heavily B-doped diamond (Fd-3m, doping concentration 1.4 × 10²¹ cm⁻³, 0.781% of C lattice sites), periodic dopants in charge state q = 0, undoped lattice parameters from r2SCAN, w/o SOC by LAK on r2SCAN geometries (remark: not checked against measurements) → Fermi level below the valence band edge (undoped host with as many holes in jellium) 0.345 eV
Zn-doped AlP (F-43m, 6.25% of Al sites substituted, 1.5×10²¹ cm⁻³), periodic dopants in charge state q = 0, undoped lattice parameters from r2SCAN, w/o SOC by LAK on r2SCAN geometries (remark: not checked against measurements) → Fermi level below the valence band edge (undoped host with as many holes in jellium) 0.205 eV
Ca-doped InP (F-43m, 6.25% of In sites substituted, 1.2×10²¹ cm⁻³), non-SOC calculation, ordered array of charge-neutral dopants, undoped r2SCAN+rVV10 cell parameters by HSE06 on r2SCAN geometries (remark: not checked against measurements) → Fermi level below the valence band edge (undoped host with as many holes in rigid bands) 0.284 eV, density of states at the Fermi level (undoped host with as many holes in rigid bands) 6.8e+21 per eV per cm³
InP (F-43m) with Mn on 3.12% of the In sites (6.1×10²⁰ cm⁻³), periodic array of neutral dopants, at the undoped r2SCAN+rVV10 lattice, site symmetry -43m, no spin-orbit coupling by r2SCAN meta-GGA (remark: not checked against measurements) → Fermi level below the valence band edge 0.064 eV, Fermi level below the conduction band edge 1.132 eV
BAs (F-43m) with Mg replacing 1.56% of the B atoms (5.7×10²⁰ cm⁻³), periodic dopants in charge state q = 0, undoped lattice parameters from r2SCAN, w/o SOC by HSE06 on r2SCAN geometries (remark: not checked against measurements) → Fermi level below the valence band edge (undoped host with as many holes in jellium) 0.253 eV
Sn-doped InAs (F-43m, 6.25% of As sites substituted, 1.1×10²¹ cm⁻³), non-SOC calculation, ordered array of charge-neutral dopants, undoped r2SCAN+rVV10 cell parameters by TASK on r2SCAN geometries (remark: not checked against measurements) → Fermi level below the valence band edge (undoped host with as many holes in rigid bands) 0.292 eV, density of states at the Fermi level (undoped host with as many holes in rigid bands) 6.1e+21 per eV per cm³
Cd-doped AlSb (F-43m, 6.25% of Al sites substituted, 1.1×10²¹ cm⁻³), non-SOC calculation, ordered array of charge-neutral dopants, undoped r2SCAN+rVV10 cell parameters by HSE06 on r2SCAN geometries (remark: not checked against measurements) → Fermi level below the valence band edge (undoped host with as many holes in rigid bands) 0.277 eV, density of states at the Fermi level (undoped host with as many holes in rigid bands) 6.1e+21 per eV per cm³
GaSb (F-43m) with Be on 6.25% of the Ga sites (1.1×10²¹ cm⁻³), periodic array of neutral dopants, at the undoped r2SCAN+rVV10 lattice, no spin-orbit coupling by LAK on r2SCAN geometries (remark: not checked against measurements) → Fermi level below the valence band edge (undoped host with as many holes in rigid bands) 0.388 eV, density of states at the Fermi level (undoped host with as many holes in rigid bands) 4.7e+21 per eV per cm³